First-principles data

At the r2SCAN level, Ta7In in Cmmm shows a volume of 18 Å³ per atom.
According to r²SCAN+rVV10, YbBrCl2 in C2/m has a formation energy of -2.2 eV per atom.